First-principles data

CaCdZn2O4 (space group Amm2), +3% biaxial strain in the (010) plane | PBEsol+SOC | orientationally averaged effective hole mass (harmonic average) 0.517 m0
ordered ZnS₀.₆Se₀.₄ (space group R3m), under an applied pressure of 1 GPa | GGA-PBE | orientationally averaged effective hole mass (harmonic average) 0.346 m0
HfMg₄O₈Sn (space group C2/m) | r²SCAN+rVV10 (remark: doubtful) | orientationally averaged effective hole mass (harmonic average) 2.116 m0
ordered Ge₀.₅Si₀.₅O₂ (space group P2₁/c), uniaxially strained by +1.5% along [001] | GGA-PBEsol | orientationally averaged effective hole mass (harmonic average) 1.294 m0 | elastic strain energy 1.796 meV per atom | applied uniaxial stress (σ > 0 for tension) 4.766 GPa